Calculated properties

HSE run on Si, substitutional Al neighboring substitutional Au, charge +1, spin 1/2, about Cs symmetry, nucleus: Si with 3 Si at 2.34 to 2.36 Å and 1 Al at 2.42 Å, 6.13 Å from the atom with the most spin finished: net unpaired spin inside the atomic Voronoi polyhedron = 0.038 electrons, net s-electron spin within the atom's projector augmented-wave sphere = 0.002 electrons, integrated p spin density inside the atomic PAW sphere = 0.017 electrons